First-principles data

With r²SCAN+rVV10, we obtain for CH4 adsorbed on α-quartz SiO2(0001) with 9.7 geminal silanols per nm² (coverage 0.70 per nm², intact) a net Bader charge of the adsorbate of 0.00 e and a ΔE_vac on adsorption of -0.05 eV. With rev-vdW-DF2, we obtain for Mo(CH3C(O)CHC(CH2)O)(acac) adsorbed on Mo(321) (acac: acetylacetonate) a net Bader charge of the adsorbate of -2.59 e, a Δφ on adsorption at 1.67 nm² per adsorbate of -0.63 eV and a highest harmonic vibrational frequency of the adsorbate of 3078 cm⁻¹. With rev-vdW-DF2, we obtain for the N2H4 adsorbate on Rh(111) precovered with acetylacetonate (acac) at an areal density of 1.9 nm⁻² (1.57 nm² cell, acac: acetylacetonate) a net Bader charge of the adsorbate of 0.40 e, a work function change upon adsorption, ΔΦ of -0.42 eV and a highest harmonic vibrational frequency of the adsorbate of 3367 cm⁻¹. With rev-vdW-DF2, we obtain for Ru(0001) with adsorbed CH3N(CH2)CH3 a net Bader charge of the adsorbate of -0.18 e, a Δφ on adsorption at 1.02 nm² per adsorbate of -1.11 eV and a highest harmonic vibrational frequency of the adsorbate of 3023 cm⁻¹.